DFT results

formula & system & theory & remark & result \\
\hline
α-cristobalite SiO$_2$(101) with 4.9 NH$_2$ per nm² & etch step (*O)SiF3 + HF(g) + NH3(g) → *OH + NH3(g) + SiF4(g) (HF breaking the last Si-O back bond, with NH3 as the proton's relay; once the site has reacted with 2 HF), lateral cell size: 1.63 nm² & HSE06-D3(BJ)//r2SCAN+rVV10 & the surface is metastable, as it has a lower form & calculated band gap of the thin slab before the reaction step, including surface states 6.13 eV; position of the slab's highest filled level prior to reaction, with the vacuum level set to zero -6.96 eV; vacuum-referenced lowest unoccupied eigenvalue of the slab prior to the step -0.83 eV; calculated thin-slab band gap including surface states after the reaction step and removal of any gaseous product 5.86 eV; E$_{HOMO}$ − E$_{vac}$ of the slab (after the step, any gaseous product desorbed) -6.64 eV; slab LUMO energy vs. vacuum after reaction, with any gas-phase product removed -0.78 eV \\
baddeleyite-type HfO$_2$ & Si incorporated on the Hf sublattice adjacent to W incorporated on the Hf sublattice, charge -1, spin 1/2, about C1 symmetry, nucleus: W with 7 O at 2.04 to 2.18 Å, part of the defect and with the most spin & HSE06 hybrid DFT & may be spin-contaminated & Voronoi atomic spin population ρ 1.504 electrons; integrated s spin density inside the atomic PAW sphere 0.070 electrons; p-orbital spin population in the atom's PAW sphere 0.006 electrons; integrated d spin density inside the atomic PAW sphere 1.433 electrons; f-orbital spin population in the atom's PAW sphere 0.001 electrons \\